Computed values

According to PBEsol, a (100) surface slab of WTaGe₂Si₂ (thickness t ≈ 8 Å (ordered-cell indices), C substitution at the outermost Ge sites) has a work function of 4.58 eV.